crystal	space group	functional	volumetric mass density [g/cc]	E_compound − E_competing phases [meV per atom]	cohesive energy per atom [eV per atom]
Cs2GeO3	Cmcm	r²SCAN	4.79	35	4.15
trigonal TiNa2Br6	P-31m, no. 162	r²SCAN	3.69	73	3.14